Q: What does rev-vdW-DF2 give for Ti(NH3)CpCl3 adsorbed on N/Ti-terminated TiN(100)?
A: The shortest bond from adsorbate Cl to surface Ti is 2.55 Å, the longest Ti-C bond length within the adsorbate is 2.40 Å, the longest C-C bond length within the adsorbate is 1.43 Å, the longest Ti-Cl bond length within the adsorbate is 2.48 Å and the Ti-N bond length within the adsorbate is 2.25 Å.

Task: estimate the r2SCAN+rVV10 result for AlCl3 adsorbed on fluorinated anatase TiO2(001), with 4.7 terminal F per nm² (molecular adsorption, coverage 0.78 nm⁻²) (remark: the real surface's reconstruction is left out).
Answer: shortest bond from adsorbate Cl to surface Ti 2.42 Å, shortest bond from adsorbate Al to surface F 1.79 Å and largest change in Al-Cl bond length on adsorption 0.323 Å